Computed values

With r²SCAN, we obtain for GdTa5Os4 (P4/m) a formation energy of -0.28 eV per atom. Calculations on CoMn2F6 (P2/m) with r2SCAN+U yield a formation energy of -2.68 eV per atom. Calculations on LaReSi (P4/nmm) (no spin) with GGA-PBE yield a formation energy of -0.41 eV per atom. Calculations on K4Mn5Fe3As8 (C222) with r²SCAN yield a formation energy of -0.54 eV per atom. With r²SCAN, we obtain for Na2V3O6 (Cm) a formation energy of -2.47 eV per atom. Calculations on CaPb2Te3 (R-3c) with r2SCAN+rVV10 yield a formation energy of -0.92 eV per atom. With r²SCAN, we obtain for Na2Pb2O5 (P21/m) a formation energy of -1.29 eV per atom. With HSE06+D3, we obtain for TlHgAuSe2 (P2/c) a formation energy of -0.20 eV per atom. With r²SCAN, we obtain for Ba2MnFeO5 (Aem2) a formation energy of -2.44 eV per atom. Calculations on Mn2O(SO4) (I41/amd) with r2SCAN+U+rVV10 yield a formation energy of -1.82 eV per atom. With r²SCAN, we obtain for Hf6Pd3Au4Sn7 (R3) a formation energy of -0.58 eV per atom. Calculations on hexagonal antiperovskite Ba3SbN (P6_3/mmc) with GGA-PBE yield a formation energy of -0.87 eV per atom. With r²SCAN, we obtain for Be4UN4 (I4/m) a formation energy of -1.21 eV per atom. Calculations on Rb2Al2H3 (C2/m) with r²SCAN yield a formation energy of -0.15 eV per atom. With r²SCAN, we obtain for Ca2Pt3Si5 (Ibam) a formation energy of -0.88 eV per atom. Calculations on TlAlTi2O6 (Cm) with r2SCAN+rVV10 yield a formation energy of -2.95 eV per atom.